orthorhombic Al6V2Hf3 (Pmmn); r2SCAN meta-GGA; number of 5d electrons per hafnium atom in filled states 3.2; centroid of the occupied Hf 5d PDOS (EF = 0) -1.95 eV; number of 3d electrons per vanadium atom in filled states 3.9; centroid of the occupied V 3d PDOS (EF = 0) -1.39 eV; number of 3p electrons per aluminum atom in filled states 2.3; centroid of the occupied Al 3p PDOS (EF = 0) -3.06 eV
monoclinic Au4CuNi (C2/m); r2SCAN meta-GGA; number of 3d electrons per nickel atom in filled states 8.9; centroid of the occupied Ni 3d PDOS (EF = 0) -1.34 eV; number of 3d electrons per copper atom in filled states 9.8; centroid of the occupied Cu 3d PDOS (EF = 0) -2.38 eV; number of 5d electrons per gold atom in filled states 9.7; centroid of the occupied Au 5d PDOS (EF = 0) -4.58 eV
orthorhombic NbAg2RbSe4 (Ama2); r2SCAN+rVV10; ΔHf -0.76 eV atom⁻¹
tetragonal RhRuBa2Si2 (P-4m2); r2SCAN+rVV10; imaginary part of the interband dielectric function at 0.5 eV 12; imaginary part of the interband dielectric function at 0.75 eV 19; imaginary part of the interband dielectric function at 1 eV 19; imaginary part of the interband dielectric function at 1.25 eV 19; imaginary part of the interband dielectric function at 1.5 eV 15; imaginary part of the interband dielectric function at 2 eV 7.1
FeCoPdPt (I-4m2); r2SCAN meta-GGA; plasma frequency ωp 5.95 eV; vF,rms 6.41 ×10⁵ m/s; ρλ 11.4 ×10⁻¹⁶ Ω m²; ωp,min 5.88 eV; largest principal plasma frequency 6.08 eV; product of bulk resistivity and mean free path (ρ0λ) along the optimal axis 10.6 ×10⁻¹⁶ Ω m²
tetragonal Cu4ZrYSi4 (P4/mmm); r2SCAN meta-GGA; bulk modulus B 139 GPa
hexagonal Nb2HfB6 (P6/mmm); r2SCAN meta-GGA; free-carrier plasma energy without interband screening 7.13 eV; minimum unscreened ħω_p over polarizations 7.03 eV; lowest bulk plasmon energy 23.33 eV; plasmonic quality factor −ε1/ε2 at 633 nm 0.76; total solar absorptance of an opaque surface 32 %; visible light transmittance of a 10 nm film 34 %
Cu2Au2Ga (C2/c); r2SCAN meta-GGA; bulk modulus B 142 GPa